(CH3)3CNH2* → CH3C(CH2)(CH3)NH2* + H* on EtCp-precovered Ru(0001) (1.9 EtCp/nm²), slab area 1.59 × 10⁻¹⁴ cm² per cell by optB88-vdW//rev-vdW-DF2 (remark: the same calculation in rev-vdW-DF2 missed its lab check on clean surfaces' barriers) → forward barrier Ea,fwd, referenced to the adsorbed reactant 0.84 eV
reaction Mo(cyclo[CCHCHCHCH])(Cp)* → Mo(Cp)* + cyclo[CCHCHCHCH]* on Mo(111) by optB88-vdW//rev-vdW-DF2 (remark: the same calculation in rev-vdW-DF2 missed its lab check) → forward barrier Ea,fwd, referenced to the adsorbed reactant 0.75 eV
c-[C(CHC)CHCHCHCH]* → CHCHCHC(CH)CHC* on Rh(111) by rev-vdW-DF2 (remark: this method missed its lab check) → forward barrier Ea,fwd, referenced to the adsorbed reactant 1.17 eV